Crystal	Space group	System	Functional	Remark	Result
L10 AuCu	P4/mmm	-1.6% uniaxial strain along [001]	N12	doubtful: the k-mesh, or the interpolation on it, may be too coarse	E(ε) − E(0) 0.959 meV per atom; applied uniaxial stress (σ > 0 for tension) -0.537 GPa
HfSn3SSe7	P3m1, no. 156	+1.2% isotropic strain within the (0001) plane	r2SCAN+D3(BJ)	-	E(ε) − E(0) 3.144 meV per atom; average in-plane stress (tensile positive) 1.599 GPa
AgCd2AlTe4	I-42m	-1.5% biaxial strain in the (001) plane	PBEsol	-	E(ε) − E(0) 2.040 meV per atom; average in-plane stress (tensile positive) -0.690 GPa
In3Ga3SSe5	Cm, no. 8	+0.5% isotropic strain within the (001) plane	rVV10	-	E(ε) − E(0) 0.240 meV per atom; average in-plane stress (tensile positive) 0.274 GPa
hafnium zirconium tin sulfide HfZrSnS6	Cm, no. 8	+1% isotropic strain within the (001) plane	rVV10	-	E(ε) − E(0) 2.028 meV per atom; average in-plane stress (tensile positive) 1.367 GPa
B3 BeSe	-	+0.5% isotropic strain within the (001) plane	LDA	-	E(ε) − E(0) 0.377 meV per atom; average in-plane stress (tensile positive) 0.730 GPa
PoGa2S4	I4/m, no. 87	+3.6% biaxial strain in (001), no Poisson relaxation	r2SCAN+rVV10	-	E(ε) − E(0) 8.621 meV per atom; average in-plane stress (tensile positive) 1.449 GPa
Ba2Ag2SeTeF2	P4mm, no. 99	+3% isotropic strain within the (100) plane	r2SCAN+D3(BJ)-ATM	-	E(ε) − E(0) 11.61 meV per atom; average in-plane stress (tensile positive) 2.549 GPa
Mg2Zn2S3Te	Amm2, no. 38	uniaxial strain ε = -3.6% along [010]	r²SCAN	-	E(ε) − E(0) 6.962 meV per atom; applied uniaxial stress (σ > 0 for tension) -2.686 GPa
Mg2SiO4	Fd-3m	+3% uniaxial strain along [111], other dimensions held	PBEsol	-	E(ε) − E(0) 8.626 meV per atom; applied uniaxial stress (σ > 0 for tension) 10.09 GPa
cesium rubidium rhodium fluoride Cs2RbRhF6	R-3, no. 148	+0.75% [11-20]/[0001] shear strain	r²SCAN	doubtful: this method may have relaxed the cell to another structure than the given one	E(ε) − E(0) 0.045 meV per atom; σ_shear 0.193 GPa
intermetallic MgLaY	I4mm, no. 107	+1.12% [110]/[001] shear strain	PET-MAD-S 1.6 (machine-learned potential)	-	E(ε) − E(0) 0.376 meV per atom; σ_shear 0.310 GPa
MgZn3S3Se	Amm2	-3% biaxial strain in the (001) plane	LDA	-	E(ε) − E(0) 10.07 meV per atom; average in-plane stress (tensile positive) -2.697 GPa
Sb4S3SeTe2	R3m	+5.4% shear strain between [11-20] and [1-100]	r2SCAN+D3(BJ)-ATM	-	E(ε) − E(0) 5.901 meV per atom; σ_shear 1.266 GPa
Y2TeSeF2	C2/m	-0.5% biaxial strain in the (010) plane	PBEsol	-	E(ε) − E(0) 0.469 meV per atom; average in-plane stress (tensile positive) -0.686 GPa
alpha-cristobalite GeO2	P4_12_12, no. 92	+3% isotropic strain within the (110) plane	PBEsol	-	E(ε) − E(0) 3.412 meV per atom; average in-plane stress (tensile positive) 1.209 GPa
stannite Ag2ZnSnS4	-	+1% isotropic strain within the (110) plane	PBEsol	-	E(ε) − E(0) 1.430 meV per atom; average in-plane stress (tensile positive) 1.032 GPa
Na2GeBr2Cl2	Cmmm, no. 65	uniaxial strain ε = +1% along [010]	rev-vdW-DF2	-	E(ε) − E(0) 0.295 meV per atom; applied uniaxial stress (σ > 0 for tension) 0.345 GPa
Be2Hg4TeSe5	Cm	-3% biaxial strain in the (001) plane	r²SCAN	-	E(ε) − E(0) 15.71 meV per atom; average in-plane stress (tensile positive) -3.331 GPa
alpha-MgCl2	-	+5.4% [1-100]/[11-20] shear strain	PBEsol+D3	-	E(ε) − E(0) 5.330 meV per atom; σ_shear 1.474 GPa
CsClF6	R-3, no. 148	+1.6% isotropic strain within the (0001) plane	r2SCAN+D3(BJ)-ATM	-	E(ε) − E(0) 0.994 meV per atom; average in-plane stress (tensile positive) 0.551 GPa
zinc-blende ZnS	F-43m	+1.6% biaxial strain in the (110) plane	r²SCAN	-	E(ε) − E(0) 4.617 meV per atom; average in-plane stress (tensile positive) 2.335 GPa
Ba2BiTaO6	R-3	+2% biaxial strain in the (10-10) plane	r²SCAN	-	E(ε) − E(0) 4.606 meV per atom; average in-plane stress (tensile positive) 3.292 GPa
BeCd3S2Se2	R3m, no. 160	+1% biaxial strain in (10-10), no Poisson relaxation	PET-MAD-S 1.6 (machine-learned potential)	-	E(ε) − E(0) 2.056 meV per atom; average in-plane stress (tensile positive) 1.340 GPa
wurtzite CdSe	P63mc	+0.75% uniaxial strain along [11-20]	r²SCAN	-	E(ε) − E(0) 0.213 meV per atom; applied uniaxial stress (σ > 0 for tension) 0.314 GPa
Ga3P2As	P3m1	+3% biaxial strain in the (0001) plane, other dimensions held	MACE-MPA-0+D3(BJ) (machine-learned potential)	-	E(ε) − E(0) 22.29 meV per atom; average in-plane stress (tensile positive) 5.282 GPa
beta-GaS	P63/mmc	+2.25% uniaxial strain along [0001]	r2SCAN+D4	-	E(ε) − E(0) 1.232 meV per atom; applied uniaxial stress (σ > 0 for tension) 0.750 GPa
Na2TaBiO6	R3	-0.8% biaxial strain in the (0001) plane	PBEsol	-	E(ε) − E(0) 1.095 meV per atom; average in-plane stress (tensile positive) -1.768 GPa
potassium nitride KN3	R-3m, no. 166	+6.75% [1-100]/[11-20] shear strain	PBEsol	-	E(ε) − E(0) 1.707 meV per atom; σ_shear 0.402 GPa
cubic BaMoO3	-	+3.6% biaxial strain in (001), no Poisson relaxation	PET-MAD-S 1.6 (machine-learned potential)	-	E(ε) − E(0) 37.97 meV per atom; average in-plane stress (tensile positive) 11.79 GPa
wurtzite GaN	P63mc	-2.4% uniaxial strain along [1-100]	SOGGA11	-	E(ε) − E(0) 5.417 meV per atom; applied uniaxial stress (σ > 0 for tension) -6.194 GPa
CsRb2NbSe3Te	Cm, no. 8	[010] axis strained by +3%, remaining dimensions unchanged	r²SCAN	-	E(ε) − E(0) 2.316 meV per atom; applied uniaxial stress (σ > 0 for tension) 0.587 GPa